DFT results

Q: What does HSE06 give for interstitial platinum in c-elemental silicon (charge +1, spin 1/2, about C2h symmetry, nucleus: Si with 4 Si at 2.32 to 2.37 Å, 3.91 Å from the atom with the most spin, mean of 4 alike) (remark: probably depends on the cell's size)?
A: The net spin on the atom (in its Voronoi cell) is 0.018 electrons, the net p spin on the atom (in its PAW sphere) is 0.008 electrons and the net d spin on the atom (in its PAW sphere) is 0.001 electrons.